Computed values

Formula & Symmetry & Case & Theory & Result \\
\hline
GaN & - & Mn dopant on a Ga site, charge -1, spin 5/2, about C3v symmetry, nucleus: Ga with 4 N at 1.91 to 1.96 Å, 3.18 Å from the atom with the most spin, mean of 3 alike & DD-PBE0 on HSE06 geometries & quadrupole coupling eQVzz/h of ⁶⁹Ga -10.5 MHz; net spin on the atom (in its Voronoi cell) 0.007 electrons \\
beta-Ga2O3 & C2/m & Al on Ga's site next to a vacancy of Ga, charge -1, spin 1, on the Ga site with 4 O at a mean 1.84 Å and the Ga site with 4 O at a mean 1.84 Å, about C2h symmetry, nucleus: Ga with 4 O at 1.82 to 1.86 Å, 4.28 Å from the atom with the most spin, mean of 2 alike & r²SCAN on HSE06 geometries & quadrupole coupling eQVzz/h of ⁶⁹Ga 15.3 MHz; net spin on the atom (in its Voronoi cell) 0.000 electrons \\
InGaZnO$_4$ & P2/m & Rh dopant on a Ga site, Ga and Zn ordered in rows, charge +1, spin 1/2, about Cs symmetry, nucleus: Ga with 5 O at 1.85 to 2.19 Å, 3.4 Å from the atom with the most spin, mean of 2 alike & HSE06 & quadrupole coupling eQVzz/h of ⁶⁹Ga -13.3 MHz; field-gradient asymmetry η 0.80; net spin on the atom (in its Voronoi cell) 0.010 electrons; net s spin on the atom (in its PAW sphere) 0.004 electrons; net p spin on the atom (in its PAW sphere) 0.007 electrons; net d spin on the atom (in its PAW sphere) 0.003 electrons \\